Calculated properties

Within r2SCAN+rVV10//rev-vdW-DF2, the SiH₃OC(CH₃)(CHC(CH₃)(O)) adsorbate on Ru(10-11) (remark: the same calculation in rev-vdW-DF2 missed its lab check on binding energies; a lower, chelated state may have been missed; some starts fell apart, so it may be short-lived) is found to have a G_ads (harmonic), 10 Pa, 200 °C of -0.04 eV, a G_ads (harmonic), 10 Pa, 300 °C of 0.23 eV and a G_ads (harmonic), 10 Pa, 400 °C of 0.51 eV.

the gas-phase reaction AlCl2(NEt2) → AlCl2(NHEt) + C2H4 was studied in r2SCAN-D4//PBE0-D3(BJ) (remark: not checked against measurements), where its heat of reaction at 298 K (ΔH, negative if exothermic) equals 75.9 kJ/mol.

Within hybrid DFT (HSE06), an O_3≡Si• defect near the SiO₂/Si(001) interface (model 4) (3.3 Å deep in a-SiO₂, measured from interface 1) (remark: one site in one model; one charge is only metastable; this method missed its lab check) is found to have an Et − Ev (0/-1), Si of 2.10 eV.

Within transition-state theory on rev-vdW-DF2//r2SCAN+rVV10, the reaction O-[C3H9Si]* + MoOCl4 → O-MoOCl3* + [C3H9Si]Cl at a full inhibitor layer of (dimethylamino)trimethylsilane (bound by SiMe3(NMe2) + H* → SiC3H9* + C2H7N; 2.8 per nm²), less one molecule per cell, on amorphous SiO2 with 4.1 OH per nm² (1.45 nm² cell, gas at 10 Pa) (remark: not checked against measurements; from a constrained structure, not a true saddle; one patch of a glass that a learned potential made; the slab has a lower form; with estimated vibrations) is found to have a log10 k_fwd (k_fwd in s⁻¹, adsorbed reactant) at 400 °C of -2.3.

Within r2SCAN+rVV10 + harmonic transition-state theory on rescaled r2SCAN geometries and vibrations, N diffusing interstitially in cubic aluminium (#225) (exposed to NH₃ and H₂ at 1 bar each, extrapolated from infinite dilution, ignoring compound formation) (remark: the same calculation in r2SCAN missed its lab check on diffusivities; beyond the dilute limit, so only a formal value) is found to have a log₁₀ of the permeability Φ (atoms m⁻¹ s⁻¹) at 100 °C of 13.5, a log₁₀ of the permeability Φ (atoms m⁻¹ s⁻¹) at 400 °C of 18.3 and a log₁₀ of the permeability Φ (atoms m⁻¹ s⁻¹) at 800 °C of 20.8.

Within RPBE//rev-vdW-DF2, the reaction MoCl4* + Si* → MoCl3* + SiCl* on Si-terminated hexagonal MoSi2(10-11) (remark: the surface itself rearranges) is found to have an activation energy relative to the separately adsorbed reactants of 0.57 eV.

the elementary step NH₃* → NH₂* + H* on C-covered Mo(321) with 9.0 preadsorbed C atoms per nm² (lateral cell area: 1.11 nm²) was studied in optB88-vdW//rev-vdW-DF2 (remark: not checked against measurements; the surface itself rearranges; the layer rearranges into a higher form than its reference, and a lower one may exist; the search may have missed a lower arrangement of the layer; may include a further rebuilding of the surface), where its reaction energy E_rxn, non-interacting separate adsorbates equals -0.54 eV.

a substrate-free HfO₂ film with a thickness of 5 cation layers, cut parallel to the (111) plane of the polar Pca21 crystal (top and bottom surfaces each with 4 NH replacing oxygen per 45 Å² cell, polar direction c) was studied in r2SCAN+rVV10 (remark: not checked against measurements), where its average cation–NH bond length for 2-fold coordinated NH on the negative polar surface equals 2.09 angstrom, its mean q_Bader of NH bound to 2 cations (P− surface) equals -1.19 e, its average cation–NH bond length for 3-fold coordinated NH on the negative polar surface equals 2.27 angstrom, its mean q_Bader of NH bound to 3 cations (P− surface) equals -1.24 e, its average cation–NH₂ bond length for 2-fold coordinated NH₂ on the negative polar surface equals 2.29 angstrom and its mean q_Bader of NH₂ bound to 2 cations (P− surface) equals -0.63 e.

Within transition-state theory on HSE06-D3(BJ)//r2SCAN+rVV10, the reaction N-H* + SiMe3Cl → N-SiMe3* + HCl (SiMe3Cl = chlorotrimethylsilane) on amorphous Si3N4 with 4.3 NH2 and 4.3 NH per nm² (1.16 nm² cell, gas at 10 Pa) (remark: not checked against measurements; its edge-sharing tetrahedra may be unusually reactive; one patch of a glass that a learned potential made; the adsorbed by-product has given its proton to another atom; the slab has a lower form) is found to have an Arrhenius desorption energy E_des of the gaseous product, T = 250 °C of 0.67 eV and a decadic logarithm of the rate constant for release of the gaseous product from the surface in s⁻¹ at 250 °C of 9.6.

Within r2SCAN ΔSCF, an O atom (neighbours Zn at 1.91 Å (which has 4 O), Zn at 1.93 Å (4 O), Zn at 2.02 Å (3 O), Zn at 2.14 Å (3 O); 2.83 Å from the defect) at an O vacancy (charge 0; the missing O was bonded to 4 Zn; nearest metals Zn at 1.7 Å, Zn at 1.9 Å, Zn at 1.9 Å, Zn at 3.0 Å and In at 3.4 Å) in a-InGaZnO (In:Ga:Zn = 1:1:4) (remark: not checked against measurements; a learned potential made the glass) is found to have an O 1s chemical shift in binding energy, referenced to the average of all O sites in the defect-free film of -0.46 eV.

Within DFT-PBEsol, vacancy-compensated Zn-doped Pca2₁ ZrO₂, Zn on 3.12% of cation sites and vacancies on 1.56% of O sites (unstressed, a single quasi-random Zr₃₁ZnO₆₃ supercell, uniform P reversal in which polar and spacer layers trade places) (remark: the same calculation in r2SCAN+rVV10 missed its lab check; real films switch at far lower fields) is found to have a homogeneous-switching coercive field from the path's steepest slope, forward of 8.5 MV/cm and an intrinsic switching field from the maximum slope of the energy path, backward of 6.3 MV/cm.

The Nb_Ga defect in monoclinic indium gallium zinc oxide (#10) (Ga and Zn ordered in rows, charge +2, atom: Zn with 4 O at 1.93 to 2.05 Å, 3.3 Å from the defect) was studied in PBEsol ΔSCF on r2SCAN geometries (remark: such values missed their lab check, which had only other elements), where its Zn 2p core-level binding energy shift from the defect-free crystal equals 0.84 eV.